We ran PBEsol on La₂MnFeO₆ (space group R-3) (remark: not the ground state) and found that its enthalpy of formation is -2.62 eV/atom.
When ordered Zr₀.₂₅Ti₀.₇₅O₂ (space group C222) is calculated with PBEsol, the enthalpy of formation is -3.23 eV/atom.
We ran PBE+D3 on a two-dimensional crystal of stannous oxide (SnO) and found that its enthalpy of formation is -1.12 eV/atom.
When CdFeSSe (space group Cm) is calculated with SevenNet-l3i5 (machine-learned potential) (remark: doubtful), the enthalpy of formation is -0.32 eV/atom.
We ran PBEsol on RhPtO₄ (space group Cmmm) (remark: doubtful) and found that its enthalpy of formation is -0.75 eV/atom.
When niobium phosphide (NbP) (space group Pnma) is calculated with r2SCAN (remark: doubtful: it includes the strain energy of another functional's geometry), the enthalpy of formation is -0.95 eV/atom.
We ran rVV10 on Re2S3Te (space group P3m1) and found that its enthalpy of formation is -0.19 eV/atom.
When AuCdGa₄ (space group Pmn2₁) is calculated with PBEsol, the enthalpy of formation is -0.05 eV/atom.
We ran SevenNet-l3i5 (machine-learned potential) on In4AlAs5 (space group R3m) and found that its enthalpy of formation is -0.27 eV/atom.
We ran PET-OMat-S (machine-learned potential) on K2MoCl3Br3 (space group R3m) and found that its enthalpy of formation is -1.41 eV/atom.
We ran r2SCAN+D3(BJ) on Li₂HgSn (space group F-43m) (remark: doubtful: it includes the strain energy of another functional's geometry) and found that its enthalpy of formation is -0.38 eV/atom.
When Sc₂ZrGeO₇ (space group Cmc2₁) is calculated with SevenNet-l3i5+D3(BJ) (machine-learned potential), the enthalpy of formation is -2.83 eV/atom.